Fe [I4/mmm], Ru substituting for Fe, 1 in 32 | RPBE (remark: doubtful: it includes the strain energy of another functional's geometry) | substitution energy E_sub 0.2 eV
molybdenum (Mo), vanadium substitutional, 1 in 32 | LDA | substitution energy E_sub -0.5 eV
ordered Sn₀.₂₅Ge₀.₇₅S₀.₂₅Se₀.₇₅ [Pm, #6], arsenic replacing selenium (next to 2 Ge and 1 Sn), 1 in 12 | r²SCAN+rVV10 (remark: doubtful: it includes the strain energy of another functional's geometry) | substitution energy E_sub 1.5 eV
Li₅GaN₂Te [P4/mmm, #123], chlorine replacing tellurium, 1 in 4 | PBE+D3 (remark: doubtful: it includes the strain energy of another functional's geometry) | substitution energy E_sub -1.6 eV
CaZnO2 [P3m1], Ag substituting for Ca (site 1 of 3), 1 in 12 | r²SCAN | substitution energy E_sub 6.5 eV
D019 WCo₃ [P6₃/mmc, #194], molybdenum replacing tungsten, 1 in 6 | AM05 (remark: doubtful: it includes the strain energy of another functional's geometry) | substitution energy E_sub 0.1 eV
Hf₂Ta₃C₅ [C2/m, #12], phosphorus replacing carbon (next to 6 Hf), 1 in 15 | GGA-PBEsol | substitution energy E_sub 1.1 eV
PbLa₂TiO₆ [R3̄, #148], antimony replacing titanium, 1 in 4 | GGA-PBE (remark: doubtful) | substitution energy E_sub 6.2 eV
ordered Ge₁.₅Si₁.₅N₄ [P6̄, #174], gallium replacing germanium, 1 in 6 | GGA-PBEsol | substitution energy E_sub 0.9 eV
NbWSe4 [P-6m2], In substituting for W, 1 in 4 | PBE+D3(BJ) | substitution energy E_sub 3.7 eV
In4Te3 [R-3m], Pb substituting for In (next to 6 Te), 1 in 16 | GGA-PBEsol | substitution energy E_sub -0.1 eV
Re₂N [P6₃/mmc, #194], oxygen replacing nitrogen, 1 in 8 | GGA-PBE (remark: doubtful: it includes the strain energy of another functional's geometry) | substitution energy E_sub -0.3 eV
GaAl [R-3m], Hg substituting for Ga, 1 in 25 | LDA (remark: doubtful: it includes the strain energy of another functional's geometry) | substitution energy E_sub 0.1 eV
ordered ZrS₀.₅SeTe₀.₅ [P3m1, #156], iodine replacing tellurium (site 2 of 2), 1 in 8 | r²SCAN+D3(BJ) | substitution energy E_sub -0.8 eV
ordered Sn₀.₅Ge₀.₅S₁.₅Se₀.₅ [P1, #1], arsenic replacing sulfur (site 1 of 3), 1 in 18 | LDA (remark: doubtful: it includes the strain energy of another functional's geometry) | substitution energy E_sub 1.6 eV
GaBAs2 [R3m], Si substituting for Ga, 1 in 7 | LDA (remark: doubtful: it includes the strain energy of another functional's geometry) | substitution energy E_sub 0.9 eV
Zn₄SO₃ [P4̄3m, #215], nitrogen replacing oxygen, 1 in 12 | SevenNet-l3i5 (machine-learned potential) | substitution energy E_sub 3.9 eV
HfSnS₄ [P2/m, #10], lanthanum replacing hafnium, under +1.5% of biaxial strain in the (100) plane ({0001} on the underlying hexagonal axes), 1 in 4 | LDA (remark: doubtful: it includes the strain energy of another functional's geometry) | substitution energy E_sub 0.6 eV
ordered AlTe₀.₅Se₀.₂₅S₀.₂₅, phosphorus replacing sulfur in a sheet, 1 in 4 | SevenNet-0 (machine-learned potential) | substitution energy E_sub 0.9 eV
K2Be2AsP [P-6m2], Te substituting for As, 1 in 4 | LDA (remark: doubtful: it includes the strain energy of another functional's geometry) | substitution energy E_sub 0.7 eV
BaGa2 [P4/nmm], Sn substituting for Ga (site 2 of 2), 1 in 16 | GGA-PBE (remark: doubtful: it includes the strain energy of another functional's geometry) | substitution energy E_sub -0.1 eV
CaNi₂As₂ [I4/mmm, #139], silicon replacing arsenic, 1 in 10 | GGA-PBE | substitution energy E_sub -0.1 eV
Ga₂NP [R3m, #160], carbon replacing phosphorus, 1 in 7 | GGA-PBE (remark: doubtful: it includes the strain energy of another functional's geometry) | substitution energy E_sub 1.4 eV
C15 SrPt₂, yttrium replacing strontium, 1 in 8 | GGA-PBEsol | substitution energy E_sub -0.6 eV
InSi2TaO8 [I-4m2], Cd substituting for In, 1 in 4 | MACE-MPA-0 (machine-learned potential) | substitution energy E_sub 2.1 eV
ZrPtSi [Pnma, #62], palladium replacing platinum, 1 in 8 | PET-OMat-S+D3(BJ) (machine-learned potential) | substitution energy E_sub 0.5 eV
Ga2AlAs2Sb [Pmn21], P substituting for Sb, 1 in 4 | GGA-PBE (remark: doubtful: it includes the strain energy of another functional's geometry) | substitution energy E_sub -0.5 eV
Hf2ZrCN2 [P3m1], Cl substituting for C, 1 in 4 | r²SCAN (remark: doubtful: it includes the strain energy of another functional's geometry) | substitution energy E_sub 2.8 eV
MgCNi₃ [R3̄m, #166], nitrogen replacing carbon, 1 in 7 | GGA-PBEsol (remark: doubtful: it includes the strain energy of another functional's geometry) | substitution energy E_sub -0.6 eV
ordered ZnSn₀.₅Ge₀.₅O₃ [R3, #146], gallium replacing germanium, 1 in 4 | PET-OMat-S (machine-learned potential) | substitution energy E_sub 0.5 eV
ordered Sn₀.₅Ge₀.₂₅Si₀.₂₅O₂ [Cmm2, #35], antimony replacing tin (site 2 of 2), 1 in 4 | GGA-PBE (remark: doubtful) | substitution energy E_sub 1.6 eV
ordered Ge₀.₀₆₂₅Si₀.₉₃₇₅ [Cm, #8], aluminum replacing silicon (site 3 of 15), 1 in 45 | r²SCAN (remark: doubtful) | substitution energy E_sub 0.6 eV